formula	symmetry	functional	lowest ω_opt(Γ) (< 0 if imaginary) [cm-1]
AuRu2Y3	P4/mmm	PET-OMat-S (machine-learned potential)	52.35